Simulation summary

[rev-vdW-DF2] bare Cu(111) surface, ordered monolayer of the phosphonic acid C6H7O3P (R-PO(OH)2 → RPO3* + H2, R = phenyl), coverage 5.21 molecules nm⁻², 2 per surface cell (remark: this kind of calculation missed its lab check; such changes were mostly too negative; includes a rearrangement of the surface; without spin, though the layer may be magnetic): change in work function on coating = -0.90 eV
[r2SCAN+rVV10//rev-vdW-DF2] the reaction Ru(Me-amd)2* → Ru(Me-amd)* + Me-amd* on Al-terminated RuAl(100), Me-amd: N,N'-dimethylacetamidinate (remark: this method puts whole depositions too far uphill): reaction energy (each species adsorbed separately) = 0.10 eV